Simulation summary

## ZnSiN2 [R3m], -2.25% uniaxial strain along [11-20]
PBEsol results
lattice constant a: 3.061 Å
lattice constant c: 15.55 Å
density: 4.874 g/cm³
mean distance to the nearest neighbour: 1.771 Å
shortest distance from N to its first shell of neighbours: 1.651 Å
longest distance from N to its first shell of neighbours: 2.089 Å

## monoclinic YScInN3 [C2/m, monoclinic]
r2SCAN results
lattice constant a: 10.39 Å
lattice constant b: 4.736 Å
lattice constant c: 6.671 Å
density: 6.200 g/cm³
mean distance to the nearest neighbour: 2.286 Å
β of the conventional cell: 108.5 °

## In2GaAs3 [Imm2]
PBEsol results
lattice constant a: 4.197 Å
lattice constant b: 12.61 Å
lattice constant c: 5.961 Å
density: 5.519 g/cm³
mean distance to the nearest neighbour: 2.516 Å

## orthorhombic GaAl2N3 [Immm, orthorhombic], +1.6% uniaxial strain along [100]
PBEsol results
lattice constant a: 2.952 Å
lattice constant b: 4.076 Å
lattice constant c: 8.737 Å
density: 5.235 g/cm³
mean distance to the nearest neighbour: 2.037 Å
shortest distance from N to its first shell of neighbours: 2.036 Å

## hexagonal Li2NCl [P-6m2, hexagonal]
PBE results
lattice constant a: 3.404 Å
lattice constant c: 10.53 Å
density: 1.990 g/cm³
mean distance to the nearest neighbour: 2.132 Å

## orthorhombic WRuO4 [Cmmm, orthorhombic]
PBE results
lattice constant a: 6.817 Å
lattice constant b: 6.909 Å
lattice constant c: 2.830 Å
density: 8.693 g/cm³
mean distance to the nearest neighbour: 1.977 Å
shortest distance from Ru to its first shell of neighbours: 2.027 Å

## tetragonal V2FeAu [P4/mmm, tetragonal]
PBEsol results
lattice constant a: 3.129 Å
density: 11.01 g/cm³
shortest distance from Fe to its first shell of neighbours: 2.488 Å

## 19H-silicon carbide, -2.4% biaxial strain in the (0001) plane
PBE results
lattice constant a: 3.020 Å
lattice constant c: 48.33 Å
density: 3.314 g/cm³
mean distance to the nearest neighbour: 1.861 Å
shortest distance from Si to its first shell of neighbours: 1.860 Å
longest distance from Si to its first shell of neighbours: 1.897 Å
measured: unstrained SiC (19H, P3m1): a = 3.08, c = 47.85 Å; unstrained SiC (6H, P63mc): density = 3.217 g/cm³ (X-ray)

## tetragonal SrScB4C4 [P4/m, tetragonal]
PBEsol results
lattice constant a: 5.342 Å
lattice constant c: 3.580 Å
density: 3.638 g/cm³
mean distance to the nearest neighbour: 1.753 Å
shortest distance from Sc to its first shell of neighbours: 2.665 Å
longest distance from Sc to its first shell of neighbours: 2.720 Å

## Li2TaNbO6 [P4/m], at 6 GPa
PBEsol results
lattice constant a: 5.290 Å
lattice constant c: 3.883 Å
density: 5.863 g/cm³
mean distance to the nearest neighbour: 2.025 Å
shortest distance from Nb to its first shell of neighbours: 1.941 Å
longest distance from Nb to its first shell of neighbours: 1.960 Å

## monoclinic HfTiIr2Si4 [Pm, monoclinic], +1% biaxial strain in the (001) plane
PBEsol results
lattice constant a: 4.734 Å
lattice constant b: 3.904 Å
lattice constant c: 6.330 Å
density: 10.27 g/cm³
mean distance to the nearest neighbour: 2.434 Å
shortest distance from Si to its first shell of neighbours: 2.406 Å

## rhombohedral HgNiC2O6 [R-3, rhombohedral]
PBE+U results
lattice constant a: 4.867 Å
lattice constant c: 16.08 Å

## rhombohedral Sn5SSe4 [R-3m, rhombohedral], +0.5% biaxial strain in the (0001) plane
PBEsol results
lattice constant a: 4.199 Å
lattice constant c: 50.84 Å
density: 6.042 g/cm³
mean distance to the nearest neighbour: 2.950 Å
shortest distance from Sn to its first shell of neighbours: 2.893 Å
longest distance from Sn to its first shell of neighbours: 2.975 Å

## hexagonal Ga3V3N8 [P-6, hexagonal], +1.5% uniaxial strain along [0001]
PBEsol results
lattice constant a: 8.097 Å
lattice constant c: 3.184 Å
density: 4.354 g/cm³
mean distance to the nearest neighbour: 1.791 Å
shortest distance from N to its first shell of neighbours: 1.731 Å
longest distance from N to its first shell of neighbours: 1.988 Å

## Co4Ti4Si7 [I4/mmm]
PBE results
lattice constant a: 12.51 Å
lattice constant c: 4.924 Å
measured: a = 12.513, c = 4.934 Å (V phase, tetragonal, Ti4Ni4Si7 type)

## rhombohedral Na2TaNbO6 [R3, rhombohedral]
r2SCAN results
lattice constant a: 5.481 Å
lattice constant c: 13.70 Å
density: 5.812 g/cm³
mean distance to the nearest neighbour: 2.006 Å